First-principles data

Compound & Symmetry & Functional & Energy of formation [eV/atom] \\
\hline
RhZn2 & I4_1/amd, no. 141 & r2SCAN meta-GGA & -0.40 \\